DFT results

## (100) In2Ag8Mg surface [No. 12], slab thickness = 13.9 Å
DFT (LDA) results
remark: doubtful
density of states within about 0.2 eV of the Fermi level: 0.304 states/eV per atom

## Zr3W3N4 [C2], (100) surface, 7.8 Å film
DFT (PBEsol) results
surface energy: 2.20 J/m²

## Au2YMg [No. 194]
r2SCAN+SOC results
density of states within about 0.4 eV of the Fermi level: 0.488 states/eV per atom

## Rb3CsGe2Cl6Br2 [No. 38]
DFT (r2SCAN) results
energy of mixing from Cs2GeCl3Br and Rb2GeCl3Br in the I4mm structure: -0.490 meV/atom